Simulation summary

Sr2AlRuO6 (R-3m)
functional: r2SCAN shifted to the HSE06 gap
calculated onset above band gap: 0.23 eV
onset of direct absorption at 10 per μm: 3.06 eV
direct absorption at 589 nm: 0.00 per μm
efficiency of an ideal solar cell 0.5 μm thick by direct absorption: 7.7 %

Rb2PuBr6 (P4/mnc)
functional: r2SCAN+rVV10 shifted to the HSE06 gap
calculated onset above band gap: 0.21 eV
onset of direct absorption at 10 per μm: 3.28 eV
direct absorption at 589 nm: 0.00 per μm
efficiency of an ideal solar cell 0.5 μm thick by direct absorption: 13.6 %

Ba3La2UAs6 (C2/m)
functional: r2SCAN+rVV10 shifted to the HSE06 gap
calculated onset above band gap: 0.12 eV
onset of direct absorption at 10 per μm: 1.46 eV
direct absorption at 589 nm: 42 per μm
efficiency of an ideal solar cell 0.5 μm thick by direct absorption: 28.2 %

SnSb4Te7 (P-3m1)
functional: r2SCAN+rVV10 shifted to the HSE06 gap
calculated onset above band gap: 0.14 eV
onset of direct absorption at 10 per μm: 0.90 eV
direct absorption at 589 nm: 120 per μm
efficiency of an ideal solar cell 0.5 μm thick by direct absorption: 10.0 %

Mg4SnSi (P4/mmm)
functional: r2SCAN shifted to the HSE06 gap+SOC
calculated onset above band gap: 1.63 eV
onset of direct absorption at 10 per μm: 2.35 eV
direct absorption at 589 nm: 3.1 per μm
efficiency of an ideal solar cell 0.5 μm thick by direct absorption: 0.2 %

AuGaO2 (P6_3/mmc)
functional: r2SCAN shifted to the HSE06 gap
calculated onset above band gap: 1.74 eV
onset of direct absorption at 10 per μm: 3.08 eV
direct absorption at 589 nm: 0.00 per μm
efficiency of an ideal solar cell 0.5 μm thick by direct absorption: 2.0 %

BaDy2S4 (Pnma)
functional: r2SCAN+rVV10 shifted to the HSE06 gap
remark: 4f levels left out
calculated onset above band gap: 0.80 eV
onset of direct absorption at 10 per μm: 4.00 eV
direct absorption at 589 nm: 0.00 per μm
efficiency of an ideal solar cell 0.5 μm thick by direct absorption: 2.4 %

CaLa3Co2O8 (Cm)
functional: r2SCAN+U shifted to the HSE06 gap
calculated onset above band gap: 0.26 eV
onset of direct absorption at 10 per μm: 1.80 eV
direct absorption at 589 nm: 30 per μm
efficiency of an ideal solar cell 0.5 μm thick by direct absorption: 22.5 %